Na2Sr3I8 in C2/m | r2SCAN meta-GGA | ΔHf: -1.79 eV/atom
FeHf2Si2 in C2/m | r2SCAN meta-GGA | ΔHf: -0.75 eV/atom
BiY3O7 in Cmcm | HSE06 hybrid DFT | ΔHf: -2.81 eV/atom
TiWNi6 in P-6m2 | r2SCAN meta-GGA | ΔHf: -0.24 eV/atom
ordered Hf0.5Zr0.5N in R-3m | DFT (PBEsol) | ΔHf: -1.91 eV/atom
PtMg2Si in P63/mmc | r2SCAN meta-GGA | ΔHf: -0.66 eV/atom
Zr2HfC3 in Immm | r2SCAN meta-GGA | ΔHf: -1.03 eV/atom
Re2Fe2Ca3O12 in P1 | r2SCAN+U | ΔHf: -2.35 eV/atom
Si2Te3 in P-31m | r2SCAN+D4 | ΔHf: 0.00 eV/atom; vs experiment: Si2Te3 (P-31c): formation enthalpy -18.3 kcal/mol (mass spectrometry of vapour)
Pa2NdO6 in P-3m1 | rev-vdW-DF2 | ΔHf: -3.81 eV/atom
Ag2S in Cmcm | HSEsol | ΔHf: -0.12 eV/atom; vs experiment: Ag2S (acanthite, P21/c): formation enthalpy -0.113 eV/atom (298.15 K)
scheelite-type ZrGeO4 | r2SCAN+rVV10 | ΔHf: -2.87 eV/atom
ZrSiS in P4/nmm, spin-paired calculation | r2SCAN meta-GGA | ΔHf: -1.36 eV/atom
IrTm3 in Pnma | r2SCAN meta-GGA | ΔHf: -0.71 eV/atom
ThCrN2 in Pmmn | r2SCAN meta-GGA | ΔHf: -1.31 eV/atom
La2Ga2Ge3 in C2/m | r2SCAN meta-GGA | ΔHf: -0.67 eV/atom